Simulation summary

Calculations on RbCdAsO4 (P21/m) with DFT (r2SCAN) yield an electrons per atom (filled shells, Rb 4p) of 6.0, a band centre from the valence band top (filled shells, Rb 4p) of -8.63 eV, an electrons per atom (filled shells, Cd 4d) of 9.9, a band centre from the valence band top (filled shells, Cd 4d) of -6.12 eV, an electrons per atom (filled shells, As 4s) of 0.5 and a band centre from the valence band top (filled shells, As 4s) of -7.60 eV.

With DFT (r2SCAN), we obtain for TiNbCAs (P-6m2) an electrons per atom (filled shells, Ti 3d) of 2.8, a band centre from the Fermi level (filled shells, Ti 3d) of -2.68 eV, an electrons per atom (filled shells, Nb 4d) of 4.1, an electrons per atom (filled shells, C 2p) of 3.3, a band centre from the Fermi level (filled shells, C 2p) of -3.88 eV and an electrons per atom (filled shells, As 4s) of 1.5.

Calculations on NaInF4 (P31) with DFT (r2SCAN) yield an electrons per atom (filled shells, In 5s) of 0.4, a band centre from the valence band top (filled shells, In 5s) of -4.14 eV, an electrons per atom (filled shells, In 5p) of 0.5, a band centre from the valence band top (filled shells, In 5p) of -2.48 eV, an electrons per atom (filled shells, F 2p) of 5.7 and a band centre from the valence band top (filled shells, F 2p) of -1.28 eV.

Calculations on MoPt2GeSi2 (Pmc21) with DFT (r2SCAN) yield an electrons per atom (filled shells, Ge 4p) of 2.7, a band centre from the Fermi level (filled shells, Ge 4p) of -4.54 eV, an electrons per atom (filled shells, Si 3p) of 2.6 and a band centre from the Fermi level (filled shells, Si 3p) of -4.59 eV.

With DFT (r2SCAN), we obtain for Ba2Ag3AlSn4 (P-4m2) an electrons per atom (filled shells, Ba 5p) of 6.0, a band centre from the Fermi level (filled shells, Ba 5p) of -13.76 eV, an electrons per atom (filled shells, Ag 4d) of 9.8, a band centre from the Fermi level (filled shells, Ag 4d) of -5.05 eV, an electrons per atom (filled shells, Al 3p) of 2.2 and a band centre from the Fermi level (filled shells, Al 3p) of -3.58 eV.

With DFT (r2SCAN), we obtain for ordered BaSn0.5Ge1.5 (Fmmm) an electrons per atom (filled shells, Ge 4s) of 1.5, a band centre from the Fermi level (filled shells, Ge 4s) of -8.40 eV, an electrons per atom (filled shells, Ge 4p) of 3.1 and a band centre from the Fermi level (filled shells, Ge 4p) of -2.73 eV.

With DFT (r2SCAN), we obtain for AgBSe2 (Cc) an electrons per atom (filled shells, Ag 4d) of 9.9, a band centre from the valence band top (filled shells, Ag 4d) of -3.38 eV, an electrons per atom (filled shells, B 2p) of 2.3, an electrons per atom (filled shells, Se 4p) of 4.4 and a band centre from the valence band top (filled shells, Se 4p) of -3.23 eV.

Calculations on Ta4ZnSiC2 (P-6m2) with DFT (r2SCAN) yield an electrons per atom (filled shells, Ta 5d) of 4.0, a band centre from the Fermi level (filled shells, Ta 5d) of -3.50 eV, an electrons per atom (filled shells, Zn 3d) of 9.9, a band centre from the Fermi level (filled shells, Zn 3d) of -6.99 eV, an electrons per atom (filled shells, Si 3p) of 2.9 and a band centre from the Fermi level (filled shells, Si 3p) of -3.61 eV.

With DFT (r2SCAN), we obtain for MgSn (Amm2) an electrons per atom (filled shells, Sn 5s) of 1.8, a band centre from the Fermi level (filled shells, Sn 5s) of -7.04 eV, an electrons per atom (filled shells, Sn 5p) of 3.2 and a band centre from the Fermi level (filled shells, Sn 5p) of -2.92 eV.

With DFT (r2SCAN), we obtain for MgRu6As4 (P-6m2) an electrons per atom (filled shells, Ru 4d) of 7.4, a band centre from the Fermi level (filled shells, Ru 4d) of -2.43 eV, an electrons per atom (filled shells, As 4s) of 1.5, a band centre from the Fermi level (filled shells, As 4s) of -12.33 eV, an electrons per atom (filled shells, As 4p) of 3.4 and a band centre from the Fermi level (filled shells, As 4p) of -4.85 eV.

Calculations on Sr2RhAgC (P4/mmm) with DFT (r2SCAN) yield an electrons per atom (filled shells, Rh 4d) of 8.3, a band centre from the Fermi level (filled shells, Rh 4d) of -2.44 eV, an electrons per atom (filled shells, Ag 4d) of 9.9, a band centre from the Fermi level (filled shells, Ag 4d) of -4.79 eV, an electrons per atom (filled shells, C 2p) of 3.5 and a band centre from the Fermi level (filled shells, C 2p) of -2.71 eV.

With DFT (r2SCAN), we obtain for Ca3Au2Ga (P4/mmm) an electrons per atom (filled shells, Au 5d) of 9.8, a band centre from the Fermi level (filled shells, Au 5d) of -4.64 eV, an electrons per atom (filled shells, Ga 4s) of 1.6, a band centre from the Fermi level (filled shells, Ga 4s) of -5.69 eV, an electrons per atom (filled shells, Ga 4p) of 2.8 and a band centre from the Fermi level (filled shells, Ga 4p) of -1.30 eV.

Calculations on CsGdS4 (P4/nbm) with r2SCAN+rVV10 yield an electrons per atom (filled shells, Cs 5p) of 6.0, a band centre from the valence band top (filled shells, Cs 5p) of -8.89 eV, an electrons per atom (filled shells, Gd 5d) of 1.9, an electrons per atom (filled shells, Gd 4f) of 7.1, a band centre from the valence band top (filled shells, Gd 4f) of -4.92 eV and an electrons per atom (filled shells, S 3p) of 4.5.

With r2SCAN+U+rVV10, we obtain for LiVCl4 (P-1) an electrons per atom (filled shells, V 3d) of 3.4, a band centre from the valence band top (filled shells, V 3d) of -2.01 eV, an electrons per atom (filled shells, Cl 3p) of 5.5 and a band centre from the valence band top (filled shells, Cl 3p) of -2.61 eV.

Calculations on YCoC (P42/mmc) with DFT (r2SCAN) yield an electrons per atom (filled shells, Y 4d) of 2.0, an electrons per atom (filled shells, Co 3d) of 7.6, a band centre from the Fermi level (filled shells, Co 3d) of -2.54 eV, an electrons per atom (filled shells, C 2p) of 3.5 and a band centre from the Fermi level (filled shells, C 2p) of -3.32 eV.

Calculations on Rb2MgIBr3 (Immm) with r2SCAN+rVV10 yield an electrons per atom (filled shells, Rb 4p) of 6.0, a band centre from the valence band top (filled shells, Rb 4p) of -9.66 eV, an electrons per atom (filled shells, I 5p) of 5.7, a band centre from the valence band top (filled shells, I 5p) of -1.26 eV, an electrons per atom (filled shells, Br 4p) of 5.8 and a band centre from the valence band top (filled shells, Br 4p) of -1.31 eV.

With r2SCAN+U, we obtain for Bi3MoO7 (C2) an electrons per atom (filled shells, Bi 6s) of 1.8, a band centre from the valence band top (filled shells, Bi 6s) of -8.93 eV, an electrons per atom (filled shells, Bi 6p) of 1.3, a band centre from the valence band top (filled shells, Bi 6p) of -4.46 eV, an electrons per atom (filled shells, Mo 4d) of 3.5 and a band centre from the valence band top (filled shells, Mo 4d) of -4.66 eV.

With r2SCAN+rVV10, we obtain for Cs8CmO6 (P-1) an electrons per atom (filled shells, O 2p) of 5.2 and a band centre from the valence band top (filled shells, O 2p) of -1.47 eV.

With r2SCAN+rVV10, we obtain for NpI2Br2 (P2/m) an electrons per atom (filled shells, Np 6d) of 2.2, an electrons per atom (filled shells, Np 5f) of 4.0, a band centre from the valence band top (filled shells, Np 5f) of -0.93 eV, an electrons per atom (filled shells, I 5p) of 5.1, a band centre from the valence band top (filled shells, I 5p) of -1.06 eV and an electrons per atom (filled shells, Br 4p) of 5.2.

With DFT (r2SCAN), we obtain for V4CP2N (P-3m1) an electrons per atom (filled shells, N 2p) of 4.1 and a band centre from the Fermi level (filled shells, N 2p) of -6.53 eV.

Calculations on CsInO2 (I-42d) with DFT (r2SCAN) yield an electrons per atom (filled shells, Cs 5p) of 5.9, a band centre from the valence band top (filled shells, Cs 5p) of -7.01 eV, an electrons per atom (filled shells, In 5s) of 0.6, a band centre from the valence band top (filled shells, In 5s) of -4.06 eV, an electrons per atom (filled shells, In 5p) of 0.9 and a band centre from the valence band top (filled shells, In 5p) of -2.44 eV.

With DFT (r2SCAN), we obtain for Na2PbF6 (P-31m) an electrons per atom (filled shells, Pb 6s) of 0.8, a band centre from the valence band top (filled shells, Pb 6s) of -5.46 eV, an electrons per atom (filled shells, Pb 6p) of 0.7, a band centre from the valence band top (filled shells, Pb 6p) of -2.29 eV, an electrons per atom (filled shells, F 2p) of 5.6 and a band centre from the valence band top (filled shells, F 2p) of -0.83 eV.

With DFT (r2SCAN), we obtain for Cs2BaOs3O12 (R-3m) an electrons per atom (filled shells, Cs 5p) of 5.9, a band centre from the Fermi level (filled shells, Cs 5p) of -7.64 eV, an electrons per atom (filled shells, Ba 5p) of 5.9, a band centre from the Fermi level (filled shells, Ba 5p) of -12.68 eV, an electrons per atom (filled shells, Os 5d) of 4.9 and a band centre from the Fermi level (filled shells, Os 5d) of -6.26 eV.

With r2SCAN+rVV10, we obtain for C18H10Br2Cl4N2 (P21/c) an electrons per atom (filled shells, Br 4p) of 5.0, a band centre from the valence band top (filled shells, Br 4p) of -3.00 eV, an electrons per atom (filled shells, Cl 3p) of 5.0 and a band centre from the valence band top (filled shells, Cl 3p) of -4.35 eV.